{"formula": "AlN", "case": "complex formed by calcium incorporated on the aluminum sublattice and hafnium incorporated on the aluminum sublattice (CaAl–HfAl), charge +1, spin 1/2, about C1 symmetry, nucleus: N with 3 Al at 1.90 to 1.94 Å and 1 Ca at 2.19 Å, with the most spin", "xc": "HSE06", "isotropic ¹⁴N hyperfine coupling a [MHz]": 24.6, "axial ¹⁴N hyperfine coupling b (A∥ = a + 2b) [MHz]": 35.8, "quadrupole coupling eQVzz/h of ¹⁴N [MHz]": 4.99, "field-gradient asymmetry η": 0.03, "net spin on the atom (in its Voronoi cell) [electrons]": 0.749, "net s spin on the atom (in its PAW sphere) [electrons]": 0.018}
{"formula": "amorphous gallium zinc oxide with an atomic Ga:Zn ratio of 5:1", "case": "Ga atom (with a share of the trapped electrons; neighbours O at 1.85, 1.87 and 1.96 Å; nearest metal Zn at 2.64 Å; 1.7 Å from the defect) at an O vacancy (charge 0; the missing O was bonded to 2 Ga and 1 Zn; nearest metals Zn at 1.6 Å, Ga at 1.7 Å, Ga at 1.7 Å, Ga at 3.2 Å and Ga at 3.7 Å)", "xc": "r²SCAN", "remark": "not checked against measurements; a learned potential made the glass; with the core hole its sign may differ", "initial-state Ga 1s binding-energy shift (relative to its element's mean in the defect-free film) [eV]": 0.58, "initial-state Ga 1s binding-energy shift (relative to the same atom without the defect) [eV]": 0.35}
{"formula": "amorphous In-Ga-Zn oxide (In:Ga:Zn = 1:1:4)", "case": "Ga atom (bonded to 4 O; 2.71 Å from the defect) at an O vacancy (charge +2; the missing O was bonded to 2 In and 2 Zn; nearest metals Zn at 2.2 Å, Zn at 2.2 Å, Ga at 2.7 Å, In at 2.8 Å and In at 2.9 Å)", "xc": "LAK on r2SCAN geometries", "remark": "such values missed their lab check; a learned potential made the glass", "quadrupole coupling C_Q of ⁷¹Ga [MHz]": 13.8}
{"formula": "dissociation of adsorbed IrH(CO)4 into adsorbed Ir(CO)4 and H on NH-precovered Ir(111) (5.8 NH per nm²)", "case": "slab area 1.03 × 10⁻¹⁴ cm² per cell", "xc": "RPBE//rev-vdW-DF2", "remark": "the layer rearranges into a higher form than its reference, and a lower one may exist; an adsorbed state may be short-lived", "activation barrier from the adsorbed reactant [eV]": 0.11}
{"formula": "H interstitial near the amorphous Y2O3/amorphous SiO2 interface", "case": "5.6 Å inward from interface 2 in amorphous Y2O3, bonded to 1 O + 1 Y at q = +1 and to 4 Y at q = -2", "xc": "HSE06", "remark": "one site in one model; a metastable level; the H stays a proton, with its electrons on the stack's own atoms; its depth differs with its charge; this method missed its lab check; includes rebonding", "vertical level above valence band of amorphous Y2O3 (charge 0 to -1) [eV]": 5.29, "relaxation energy after the vertical transition (charge 0 to -1) [eV]": 3.49, "vertical level above valence band of amorphous Y2O3 (charge -1 to 0) [eV]": -0.22, "relaxation energy after the vertical transition (charge -1 to 0) [eV]": 2.02, "mass-weighted displacement ΔQ between the charge states (0/-1) [amu^½ Å]": 6.1}
{"formula": "dissociation of MoBr4* into MoBr3* and Br* on the Si-terminated (112) surface of tetragonal MoSi2 precovered with 6.5 Br atoms/nm²", "case": "slab area 1.24 × 10⁻¹⁴ cm² per cell", "xc": "optB88-vdW//rev-vdW-DF2", "remark": "the same calculation in rev-vdW-DF2 missed its lab check on clean surfaces' barriers; the layer has a lower arrangement that the search missed; the saddle has no imaginary mode on a rigid slab; the surface itself rearranges; the layer rearranges into a higher form than its reference, and a lower one may exist; getting through the layer probably has a higher barrier; it binds differently on the clean surface", "energy of the transition state less that on the clean surface, both relative to the gas [eV]": 4.04}
{"formula": "MgO", "case": "complex formed by nitrogen incorporated on the oxygen sublattice and nitrogen incorporated on the oxygen sublattice (NO–NO), charge +3, spin 1/2, about C2v symmetry, nucleus: Mg with 4 O at 1.89 to 2.11 Å and 2 N at 1.98 to 2.54 Å, 2.54 Å from the atom with the most spin, mean of 2 alike", "xc": "r2SCAN on HSE06 geometries", "remark": "the isotropic part lacks core polarization", "isotropic ²⁵Mg hyperfine coupling a [MHz]": -12.8, "axial ²⁵Mg hyperfine coupling b (A∥ = a + 2b) [MHz]": -1.62}
{"formula": "phosphorus-doped ZnTe (F-43m) with a dopant concentration of 2.8×10²⁰ atoms/cm³ (1.56% of the tellurium replaced)", "case": "periodic impurities in the neutral charge state, lattice vectors from r2SCAN+rVV10 before doping", "xc": "r²SCAN", "remark": "not checked against measurements", "change from spin-orbit coupling in the Fermi level's depth in the band (undoped host with as many holes in rigid bands) [eV]": 0.095}
{"formula": "amorphous gallium zinc oxide with an atomic Ga:Zn ratio of 2:1", "case": "Ga atom (bonded to 4 O; 2.23 Å from the defect) at interstitial H (charge +1; as a hydroxyl; nearest metals Ga at 2.2 Å, Ga at 2.4 Å, Ga at 2.6 Å, Ga at 3.1 Å and Zn at 3.3 Å)", "xc": "LAK on r2SCAN geometries", "remark": "such values missed their lab check; a learned potential made the glass", "quadrupole coupling C_Q of ⁷¹Ga [MHz]": -11.1}
{"formula": "near-interface Ga vacancy, Al2SiO5 on (0001) GaN", "case": "GaN side of interface 2, the N-face (000-1) of GaN facing Al2SiO5, 1.5 Å in, 4 N neighbours", "xc": "HSE06", "remark": "one site in one model", "net spin moment (charge state 0) [μB]": 3, "shortest distance across the vacancy, N-N (charge state 0) [Å]": 3.37, "largest Hirshfeld spin of one atom, on N (charge state 0) [μB]": 0.77}
{"formula": "fluorine-terminated m-ZrO2(-111) with a F surface density of 18.0 nm⁻²", "case": "ligand transfer F* + AlCl(CH3)2 → Cl* + AlF(CH3)2, which hands Cl to a top Zr atom (originally bonded to 5 F and 3 O; already with 2 Cl in place of as many F), periodic surface cell, 1.33 nm² in area", "xc": "transition-state theory on HSE06-D3(BJ)//r2SCAN+rVV10", "remark": "r2SCAN+rVV10 missed its lab check on barriers; the products lie above the transition state; the starting surface has a lower form; the surface is metastable, as it has a lower form", "log10 of the rate of crossing the barrier in s⁻¹ (from the gas at 1 Torr, per free site, 350 °C)": 4.0, "log10 of the rate constant of crossing the barrier in s⁻¹ (from the adsorbed state, 150 °C)": 1.9, "log10 of the rate constant of crossing the barrier in s⁻¹ (from the adsorbed state, 250 °C)": 3.8, "log10 of the rate constant of crossing the barrier in s⁻¹ (from the adsorbed state, 350 °C)": 5.2}
{"formula": "interstitial oxygen close to the interface of o-Hf0.5Zr0.5O2(100) with amorphous Al2O3", "case": "on the a-Al2O3 side, 4.4 Å from interface 1, bonds to Al: 3 at charge 0, 3 at charge -2", "xc": "HSE06", "remark": "one site in one model; a metastable level; not converged with the cell's size; a charge may be bound only by the small cell; its depth differs with its charge; this method missed its lab check; includes rebonding", "vertical level above valence band of orthorhombic Hf0.5Zr0.5O2 (charge -1 to -2) [eV]": 4.19, "relaxation energy after the vertical transition (charge -1 to -2) [eV]": 2.06, "vertical level above valence band of orthorhombic Hf0.5Zr0.5O2 (charge -2 to -1) [eV]": 0.67, "relaxation energy after the vertical transition (charge -2 to -1) [eV]": 1.46, "mass-weighted displacement ΔQ between the charge states (-1/-2) [amu^½ Å]": 3.4}